* monoclinic HfO2 [P21/c], N on O's site next to Sn on Hf's site, charge 0, spin 1/2, on the O site with 3 Hf at a mean 2.08 Å, about C1 symmetry, nucleus: Hf with 6 O at 2.04 to 2.25 Å and 1 N at 2.19 Å, 2.19 Å from the atom with the most spin: HSE06 (remark: this charge is never the stable one) Voronoi atomic spin population ρ -0.008 electrons, Ns↑ − Ns↓ in the atom's PAW sphere -0.001 electrons, p-projected spin magnetization within the atom's PAW sphere -0.001 electrons, d-orbital spin population in the atom's PAW sphere -0.010 electrons
* formation of [ZnBr2(H2O)2] from [ZnBr(H2O)5]⁺ and Br⁻ in aqueous solution with release of 3 H2O: ωB97M-V/SMD//B3LYP-D4 with 12 explicit outer waters plus a DLPNO-CCSD(T) correction found without them (remark: the same calculation in ωB97M-V/SMD missed its lab check; the method's mean absolute error on like measurements is 2.3 log units; a structure keeps a stray imaginary mode) log₁₀ K_bind (25 °C) 4.4
* interstitial B at the Σ5 (210)[001] symmetric tilt grain boundary in fcc Cu, GB coverage: 1 B/(0.14 nm²), loading: tension along the GB normal, T: 0 K, lateral lattice: fixed, bicrystal: 30 sites, min. width: 3.6 Å, GB spacing: 12 Å: r2SCAN (remark: not checked against measurements) change in ideal tensile strength relative to the clean grain boundary 12.9 %
* V_O+H complex in a-InHfO with In:Hf = 5:1: r2SCAN (remark: a learned potential made the glass; not checked against measurements; in r2SCAN it would probably ionise first at some sites) site-to-site standard deviation of the minimum single-hop barrier from metal-bound H to a hydroxyl, q = +1 0.33 eV, SD over sites of the lowest one-hop barrier, H moving among the metal atoms, q = +1 0.44 eV
* bixbyite In2O3 [Ia-3], defect pair of a carbon atom occupying an oxygen lattice site and a molybdenum atom occupying an indium lattice site (C_O–Mo_In), global-minimum configuration found for each charge state: r2SCAN (remark: not checked against measurements) relaxation volume of the defect with charge +3, electron chemical potential at the VBM 4.8 Å³, V_rel (q = +3, EF = CBM) 21.0 Å³, minimum dE_f/dε over defect orientations for biaxial tensile strain in the (001) plane, q = +3, EF at the VBM -111 meV/%, maximum dE_f/dε over defect orientations for biaxial tensile strain in the (001) plane, q = +3, EF at the VBM 30 meV/%, strain derivative of the defect formation energy for uniaxial stress along [110] (tensile strain positive), charge state +3, EF at the VBM, minimum over defect orientations -62 meV/%, strain coefficient of the formation energy (tension positive) for uniaxial loading along [110] with free lateral relaxation, most positive over orientations, charge +3, Fermi level at EV 19 meV/%
* initially bare Si(100), with buckled dimers (p(2×2)), after adding 13.5 F per nm², one impact of a neutral 50 eV Ar atom, incident at 30° from the normal, on a line that passes 1.53 Å from F 1.0 Å above the top and 1.74 Å from F 0.9 Å above the top, slab at 0 K, at the moment of the greatest force on the projectile: r2SCAN (remark: not checked against measurements; one trajectory, not a mean) relative potential energy (reference: substrate at rest, projectile far from the surface) 17.98 eV
* HfZrO4 [Pc], sulfur atom occupying an oxygen lattice site (S_O), O position, neighbour shell 2 Hf + 1 Zr averaging 2.11 Å, spin moment 1 μB at q = +1, 0 μB at q = 0: HISS (remark: one charge is never the lowest (negative U)) mass-weighted structural difference ΔQ = (Σ mi ΔR_i²)^½ between charge states +1 and 0 2.71 amu^½ Å, peak atomic displacement for the +1/0 charge-state pair 0.26 Å
* the reaction CH3CH(CH2)CH3* → CH3C(CH2)CH3* + H* on Al-terminated θ-CuAl2(001) precovered with 8.2 N per nm², 1.46 nm² cell: optB88-vdW//rev-vdW-DF2 (remark: the same calculation in rev-vdW-DF2 missed its lab check on clean surfaces' barriers; the surface itself rearranges; the layer rearranges into a higher form than its reference, and a lower one may exist; the layer rearranges into a lower form than its reference; the layer has a lower arrangement that the search missed; the search may have missed a lower arrangement of the layer; may include a further rebuilding of the surface) transition-state energy relative to the separately adsorbed products 1.15 eV
* monoclinic ZrO2, tantalum atom occupying a zirconium lattice site (Ta_Zr), charge 0, spin 1/2, about C1 symmetry, nucleus: O with 1 Ta at 2.01 Å and 2 Zr at 2.10 to 2.16 Å, 2.01 Å from the atom with the most spin: HSE06 p-projected spin magnetization within the atom's PAW sphere -0.003 electrons
* O vacancy filled by one H in amorphous SnO2, -1 charge state, H–Sn bond lengths 1.72 Å and 2.10 Å, shortest H···O distance 2.42 Å: r2SCAN (remark: a learned potential made the glass; this method's wavenumbers just missed their lab check) highest harmonic vibrational frequency of H 1894 cm⁻¹, Bader net charge on hydrogen -0.44 e
* hexagonal Mg [P63/mmc], brittle cleavage parallel to the (01-12) crystallographic plane, stepped cleavage surface, 3.17 Å × 15.06 Å surface cell: PBEsol on rescaled r²SCAN geometries (remark: not checked against measurements) work of cleavage into two relaxed surfaces with the energetically most favourable structure found at the r2SCAN level 1.564 J/m²
* amorphous In-Ga oxide (In:Ga = 1:1), O atom (bonded to 1 In and 2 Ga at 1.85 to 2.18 Å), defect-free, quenched sample 7: LAK on r²SCAN geometries (remark: such values missed their lab check; a learned potential made the glass; the sign means little, as η is near 1) nuclear quadrupole coupling constant C_Q of ¹⁷O 2.34 MHz
* reaction of CoCl2 with CH3OH to form Co(CH3O)Cl and HCl in the gas phase: collision-limit rate theory on PW6B95-D3(BJ)//ωB97X-D3(BJ) (remark: the same calculation in ωB97M-V missed its lab check on rates; no saddle was found, and the real rate may be far lower) base-10 logarithm of an upper limit to the limiting high-pressure rate constant k∞ in cm³ molecule⁻¹ s⁻¹ at 100 °C -17.1, base-10 logarithm of an upper limit to the limiting high-pressure rate constant k∞ in cm³ molecule⁻¹ s⁻¹ at 200 °C -15.3, base-10 logarithm of an upper limit to the limiting high-pressure rate constant k∞ in cm³ molecule⁻¹ s⁻¹ at 300 °C -14.1, base-10 logarithm of an upper limit to the limiting high-pressure rate constant k∞ in cm³ molecule⁻¹ s⁻¹ at 400 °C -13.2
* amorphous Si3N4 with 4.3 F and 4.3 NH per nm², surface N atom (bonded to H and 2 Si, and to W of the adsorbate; 0.7 Å below the adsorbate-free surface's top heavy atom) beside intact adsorbed WF6, coverage 0.86 per nm²: r²SCAN+rVV10 (remark: one small patch, and a learned potential made the glass; the surface is metastable, as it has a lower form; at best metastable, as a reacted form is lower) bond length d(N-H) 1.02 Å, shortest N–Si bond length 1.80 Å, longest N–Si bond length 1.82 Å, N(surface)-W(adsorbate) bond distance 2.28 Å
* a-In-Zn-O (cation ratio In:Zn = 1:1), In atom (bonded to 5 O; to 4 O without the defect; 2.55 Å from the defect) at interstitial H (charge +1; as a hydroxyl; nearest metals In at 2.6 Å, Zn at 2.6 Å, In at 2.6 Å, In at 2.7 Å and In at 3.2 Å): r2SCAN (remark: such values missed their lab check, which had only other elements; a learned potential made the glass) ¹¹⁵In NQCC (C_Q) 222 MHz, EFG asymmetry parameter η 0.78
* face-centered cubic Co, yttrium substitutional (Y_Co): RPBE site-projected magnetic moment at the solute, μ_solute -0.3 μB, defect-induced change in total magnetic moment -4.3 μB
* amorphous In-Ga oxide (In:Ga = 1:5), In atom (bonded to 6 O; 3.42 Å from the defect) (the higher in shift of 2 such) at interstitial H (charge -1; as H on metal; nearest metals Ga at 1.6 Å, Ga at 2.9 Å, In at 3.4 Å, In at 3.4 Å and Ga at 3.5 Å): r2SCAN (remark: not checked against measurements; a learned potential made the glass; usually not the lowest form at this charge; without the cell's charged background, about 0.2 eV higher per unit of positive charge; with the core hole its sign may differ) initial-state In 1s core-level binding energy shift relative to the In average in the defect-free film 0.10 eV, change in the atom's initial-state In 1s binding energy on introducing the defect 0.07 eV
* Langmuir–Hinshelwood step HI* + O* → OH* + I* on Si-terminated Mo5Si3(110): rev-vdW-DF2 (remark: this method missed its lab check) reaction barrier referenced to the separately adsorbed reactants 0.25 eV
* nitrided SiO2 layer on (11-20)-oriented 4H-SiC, O atom (bonded to 2 Si at 1.64 Å with an angle of 123°; 5.3 Å from the defect's centre; 3.8 Å into the amorphous SiO2 from the interface) at interstitial H (charge +1; at the interface) in a stack: PBEsol ΔSCF on HSE06 geometries (remark: atoms' shifts narrowly missed their lab check; one small model of the interface) O 1s core-level shift relative to the same atom in the defect-free structure 0.33 eV, initial-state part of the defect-induced O 1s BE shift (same atom, with vs. without the defect) 0.31 eV, final-state component of the O 1s CLS vs. the same atom in the defect-free cell 0.02 eV
* Ge(100)-(2×1):F with one F per dimer atom, etch step (*Ge)GeF3 + HCl(g) → *GeH + GeClF3(g) (HCl breaking the last Ge-Ge back bond; once the site has reacted with 2 F2), cell area 1.28 nm²: transition-state theory on RPBE//r²SCAN+rVV10 (remark: r2SCAN+rVV10 missed its lab check on barriers; other bonds change too) log10 of the reaction rate per free site in s⁻¹ from the gas phase at 1 Torr and 25 °C -26.8, log10 of the reaction rate per free site in s⁻¹ from the gas phase at 1 Torr and 250 °C -14.3, log10 of the reaction rate per free site in s⁻¹ from the gas phase at 1 Torr and 600 °C -7.5
* an As dangling bond (backed by three Ga) with added F near the interface of HfO2 on GaAs(110), 1.1 Å into the GaAs from interface 2, the lower (110) face of GaAs against HfO2: HSE06 (remark: one site in one model; shallow levels aren't counted; a lower structure may be missing; the passivant doesn't stay bonded at the defect; the defect moves or rebonds away from this site; its depth differs with its charge) equilibrium charge state with EF = E_VBM of GaAs -1 e, lowest-energy charge state with the Fermi level at the GaAs CBM -2 e
* bare cubic TaN(100), distorted, C atom (bonded to 3 H and N; one of 2 alike) of intact adsorbed HNMe2, coverage 0.65 per nm²: PBEsol ΔSCF on r²SCAN+rVV10 geometries (remark: its lab check passed, but had no case like this; the thin slab distorts; the surface is metastable, as it has a lower form; the slab is probably too thin, so it may be 0.4 eV off) BE(C 1s) relative to the Fermi edge with single-line experimental calibration 286.75 eV
* 2H-AlN, defect pair of a zinc atom occupying an aluminum lattice site and a missing aluminum atom (Zn_Al–V_Al), spin-polarized, total moment 2 μB at charge state 0 and 3 μB at charge state -1: HISS (remark: the spin is unsure; may be a broken-symmetry spin state; such values missed their lab check) vertical transition energy for radiative electron capture, initial charge state 0 3.79 eV, vertical optical transition energy for electron ionization at q = -1 5.29 eV, photon energy of vertical emission on hole capture at charge -1, if radiative 1.33 eV, vertical excitation energy from the VBM to the defect level, initial charge state 0 2.83 eV
* 4H-SiC, lanthanum atom occupying a carbon lattice site (La_C), 4H polytype, off-center La on the hexagonal C site, charge state +3, free-carrier scattering neglected, defect concentration 1×10²⁰ cm⁻³, directionally averaged: PBEsol (partly with r²SCAN force constants) + T-matrix and Boltzmann transport (remark: the same calculation in r2SCAN missed its lab check on dopants that give free carriers; the defect's scattering is probably a little low; from a small supercell, whose images affect the defect strongly) phonon thermal conductivity at room temperature with defect-induced force-constant changes but no mass difference 140 W/(m·K)